Simulation summary

LDA gives WO3 (Amm2) a formation energy of -2.45 eV atom⁻¹. Experiment gives WO3 (yellow, P21/c) a formation enthalpy of -200.8 kcal/mol (298 K).
r2SCAN predicts that Sc12V8C19 (R-3m) has a magnetic moment per atom of 0.00 μB/atom.